First-principles data

SiHCH3* → SiCH3* + H* on Co/Si-terminated CoSi(100)
functional: optB88-vdW//rev-vdW-DF2
remark: not checked against measurements
reaction energy (each species adsorbed separately): 0.29 eV

H loss from AlH(N(CH3)2)* to form Al(N(CH3)2)* + H* on NiAl(110) (Al/Ni-terminated)
functional: rev-vdW-DF2
remark: this method puts whole depositions too far uphill
reaction energy (each species adsorbed separately): 0.09 eV

amorphous Si3N4 with 4.3×10¹⁴ cm⁻² NH2 and 4.3×10¹⁴ cm⁻² NH, reaction N-H* + Ru(dmpd)2 → N-Ru(dmpd)* + Hdmpd (Ru(dmpd)2 = bis(2,4-dimethylpentadienyl)ruthenium) at a full inhibitor layer of acetic acid (bound by AcOH + NH2* → C2H3O2* + NH3; 4.3 per nm²), in-plane cell area 1.16 nm²
functional: rev-vdW-DF2//r²SCAN+rVV10
remark: not checked against measurements; a spectator ligand has slipped on or left its metal; its edge-sharing tetrahedra may be unusually reactive; one patch of a glass that a learned potential made; the slab has a lower form
reaction energy (from the separated reactants to the adsorbed products): 2.43 eV

bare Ru(0001) surface, reaction Hf(NMe2)4 → Hf(NMe2)3* + NMe2* (Hf(NMe2)4 = tetrakis(dimethylamido)hafnium) at a full inhibitor layer of butanal (bound by butanal → C4H7O* + ½ H2; 3.8 per nm²), less one molecule per cell,, in-plane cell area 1.57 nm²
functional: r²SCAN+rVV10
remark: not checked against measurements; the inhibitors move aside, over an unknown barrier
reaction energy (from the separated reactants to the adsorbed products): -1.33 eV

dissociation of adsorbed CHCHCHCHCHCH into adsorbed CHCHCHCHCHC and an adsorbed H atom on Al-terminated γ-TiAl(110)
functional: r²SCAN+rVV10//rev-vdW-DF2
remark: not checked against measurements; the slab's lower magnetic state isn't used
reaction energy (each species adsorbed separately): -0.65 eV

OH-terminated amorphous HfO2 (6.7 OH nm⁻²), reaction O-H* + Hf(OtBu)4 → O-Hf(OtBu)3* + tBuOH (Hf(OtBu)4 = tetrakis(tert-butoxo)hafnium) at a full inhibitor layer of acetic acid (bound by AcOH + OH* → C2H3O2* + H2O; 6.7 per nm²), less one molecule per cell,, in-plane cell area 1.19 nm²
functional: ωB97M-V//r²SCAN+rVV10
remark: not checked against measurements; a surface atom is drawn up, over an unknown barrier; one patch of a glass that a learned potential made
reaction energy (from the separated reactants to the adsorbed products): -0.73 eV
reaction energy (from the separated reactants to the separated products): -0.36 eV

bond scission of adsorbed CH2CH that gives C2H2* and H* on rhodium (111)
functional: r²SCAN+rVV10//rev-vdW-DF2
remark: not checked against measurements; the slab's lower magnetic state isn't used
reaction energy (each species adsorbed separately): -0.46 eV

the reaction SiF2I* → SiF2* + I* on Si-terminated TaSi2(10-12)
functional: RPBE//rev-vdW-DF2
remark: not checked against measurements; the surface itself rearranges
reaction energy (each species adsorbed separately): -0.14 eV

bond scission of adsorbed CH3CCH that gives CH3CC* and H* on nickel (111)
functional: RPBE//rev-vdW-DF2
remark: not checked against measurements
reaction energy (each species adsorbed separately): 0.31 eV

bare Cu(111), reaction Ta(NMe2)5 → Ta(NMe2)4* + NMe2* (Ta(NMe2)5 = pentakis(dimethylamido)tantalum) at a full inhibitor layer of acetic acid (bound by AcOH → C2H3O2* + ½ H2; 6.7 per nm²), 1.48 nm² cell
functional: r²SCAN+rVV10
remark: not checked against measurements; a product has no bond to the surface, and might desorb; a surface atom is drawn up, over an unknown barrier; the inhibitors move aside, over an unknown barrier
reaction energy (from the separated reactants to the adsorbed products): 2.08 eV

amorphous WO3, OH coverage 4.1 nm⁻² (native WOx model), reaction H2 → H* + H*, in-plane cell area 1.46 nm²
functional: r²SCAN+rVV10
remark: not checked against measurements; one patch of a glass that a learned potential made
reaction energy (from the separated reactants to the adsorbed products): 0.95 eV

Si(001)-(2×1):H surface, apart from the reacting sites, reaction Cl* + H* → HCl(g) (recombinative desorption) with one atom from each of two neighbouring top atoms that aren't dimerised (SiH-Cl and SiH-H), in-plane supercell area 2.36 nm²
functional: rev-vdW-DF2//r²SCAN+rVV10
remark: not checked against measurements
reaction energy (to the separated products): 0.89 eV
reaction energy (to the adsorbed products, before desorption): 0.77 eV
desorption energy of the gaseous product: 0.12 eV

BOC(CH3)(CHC(CH3)(O))* → acac* + B* on the Mo(110) surface, acac: acetylacetonate
functional: RPBE//rev-vdW-DF2
remark: not checked against measurements
reaction energy (each species adsorbed separately): -0.20 eV

otherwise hydrogen-terminated 4H-SiC(000-1) surface with steps one bilayer high, reaction CH3* + H* → CH4(g) (recombinative desorption) at an atom of a step's edge and the lower terrace's nearest (Si-CH3 and C-H), in-plane supercell area 2.62 nm²
functional: HSE06-D3(BJ)//r²SCAN+rVV10
remark: not checked against measurements; a state with two lone dangling bonds may have a lower, spin-polarized form
reaction energy (to the separated products): 3.44 eV
reaction energy (to the adsorbed products, before desorption): 3.19 eV
desorption energy of the gaseous product: 0.25 eV

reaction MoCl5* + H* → MoCl4* + HCl* on Si-terminated tetragonal MoSi2(112)
functional: optB88-vdW//rev-vdW-DF2
remark: this method puts whole depositions too far uphill
reaction energy (each species adsorbed separately): 1.21 eV

the reaction SiCl2* → SiCl* + Cl* on Sc/Si-terminated ScSi(010) (axes c < a < b)
functional: rev-vdW-DF2
remark: not checked against measurements; the program warned about an electronic state; a bond is so stretched that an adsorbate may be little more than its pieces
reaction energy (each species adsorbed separately): -1.14 eV

reaction SiH4* + F* → SiH3* + HF* on Si-terminated tetragonal WSi2(112)
functional: optB88-vdW//rev-vdW-DF2
remark: not checked against measurements
reaction energy (each species adsorbed separately): 1.00 eV

fluorosilicate glass (SiOF) with 7% F (modelled as Si36F8O68), reaction Si-F + H2O → Si-OH + HF of one molecule with one Si-F bond, at one 1.58 Å bond picked as typical, with the attacked Si bonded to F at 1.58, O at 1.60, O at 1.60 and O at 1.63 Å, and the leaving F to 1 Si
functional: r²SCAN+rVV10
remark: this method missed its lab check on reaction energies; the glass is a bond-switching model
reaction energy (from the free gas and the empty glass, with the by-product removed to the gas, negative if favourable): 0.31 eV

cyclo[CCCH2CCCHCHCH]* ⟶ CH2CCCHCHCHCC* on IrAl(110) with mixed Al/Ir termination
functional: rev-vdW-DF2
remark: not checked against measurements
reaction energy (each species adsorbed separately): 0.15 eV

SrTiO3(001) (tetragonal phase, TiO2 termination, no adsorbates), etch step NF3(g) → F (on 1 Ti) + NF2 (on 1 Ti), where the NF2 is held only through its F, with no bond from its N to the surface (NF3 breaking its N-F bond), 1.21 nm² slab cell
functional: HSE06-D3(BJ)//r²SCAN+rVV10
remark: not checked against measurements; a far lower form of the product probably exists; its electronic state is in doubt
reaction energy (from the separated reactants to the product): -0.39 eV

the reaction Cu(P(CH3)3)(Cp)* → Cu(cyclo[CCHCHCHCH])(P(CH3)3)* + H* on Al-terminated θ-CuAl2(001)
functional: r²SCAN+rVV10//rev-vdW-DF2
remark: this method puts whole depositions too far uphill
reaction energy (each species adsorbed separately): -0.19 eV

reaction Pt(MeCp)(CH3)2* → Pt(CH3)2* + (MeCp)* on Si-terminated PtSi(011) (axes b < a < c)
functional: RPBE//rev-vdW-DF2
remark: this method puts whole depositions too far uphill; a pose with a barely broken bond is lower
reaction energy (each species adsorbed separately): -1.12 eV

H-covered Si(001)-2×1, with one As atom in the nearest like top site that isn't bonded to the site, reaction H* + H* → H2(g) (recombinative desorption) at neighbouring atoms of two dimers in one row (Si-H and Si-H), no H on As, 2.36 nm² cell
functional: ωB97M-V//r²SCAN+rVV10
remark: not checked against measurements
reaction energy (to the separated products): 2.71 eV
reaction energy (to the adsorbed products, before desorption): 2.65 eV
desorption energy of the gaseous product: 0.06 eV

dissociation step *CCNC → *C2 + *CN on the (110) facet of CoAl terminated by both Al and Co
functional: rev-vdW-DF2
remark: not checked against measurements; the program warned about an electronic state
reaction energy (each species adsorbed separately): -0.53 eV

OH-terminated amorphous Al2O3 (7.2 OH nm⁻²), reaction OH* + triazole → C2H2N3* + H2O (triazole = 1,2,4-triazole), in-plane cell area 1.11 nm²
functional: HSE06-D3(BJ)//r²SCAN+rVV10
remark: not checked against measurements; one patch of a glass that a learned potential made; other bonds change too; the slab has a lower form
reaction energy (from the separated reactants to the adsorbed products): -0.64 eV
reaction energy (from the separated reactants to the separated products): -0.07 eV
desorption energy of the gaseous product: 0.57 eV

dissociation step *CHCHCH → *C2H2 + *CH on the (100) facet of TiN terminated by both N and Ti
functional: optB88-vdW//rev-vdW-DF2
remark: not checked against measurements
reaction energy (each species adsorbed separately): 1.67 eV

CH3CCC(CH3)O* → CH3CCCCH3* + O* on Al/Rh-terminated RhAl(110)
functional: r²SCAN+rVV10//rev-vdW-DF2
remark: not checked against measurements
reaction energy (each species adsorbed separately): 0.12 eV

elementary step (CH3)3CN* → CH3C(CH2)(CH3)N* + H* on the N-terminated (10-11) surface of ε-phase TaN
functional: RPBE//rev-vdW-DF2
remark: not checked against measurements
reaction energy (each species adsorbed separately): -0.33 eV

hydrogen-passivated Si0.5Ge0.5(100)-(2×1) surface with a single H on every dimer atom, reaction Si2H6 → SiH2(SiH3)* + H* (opening one of the surface's Si-Ge bonds), in-plane cell area 1.22 nm²
functional: r²SCAN+rVV10
remark: not checked against measurements; one random arrangement of the alloy
reaction energy (from the separated reactants to the adsorbed products): -0.39 eV

amorphous SiBCN with 8% H (modelled as Si28B24N54C8H10), reaction B-N + NH3 → B-NH2 + H-N of one molecule with one B-N bond, mean over 3 typical bonds
functional: rev-vdW-DF2 on r²SCAN+rVV10 geometries
remark: the same calculation in r2SCAN+rVV10 missed its lab check on reaction energies; the glass is a bond-switching model; this glass's gap and easiest reactions may be those of defects; at some sites the attacked bond doesn't fully break
reaction energy (from the free gas and the empty glass, negative if favourable): 0.12 eV

CH2C(CH2)NH_ads → CH2C(CH2)N_ads + H_ads on silicon-terminated NiSi2(111)
functional: rev-vdW-DF2
remark: not checked against measurements
reaction energy (each species adsorbed separately): 0.43 eV

clean (001) surface of GaAs in the c(4×4)β structure, reaction PH2C(CH3)3(g) → PHC(CH3)3* + H* (dissociative adsorption) at the two atoms of one dimer (bare As and bare As), middle dimer in its block, cell area 1.28 nm²
functional: r²SCAN+rVV10
remark: not checked against measurements; other bonds change too
reaction energy (from the separated reactants to the product): 0.92 eV